orthorhombic YAuZn [Pnma] by r2SCAN -> number of 4d electrons per yttrium atom in filled states 2.3, E$_F$-referenced center of mass of the occupied Y 4d partial DOS -2.40 eV, number of 5d electrons per gold atom in filled states 9.6, E$_F$-referenced center of mass of the occupied Au 5d partial DOS -5.08 eV, number of 3d electrons per zinc atom in filled states 10, E$_F$-referenced center of mass of the occupied Zn 3d partial DOS -7.41 eV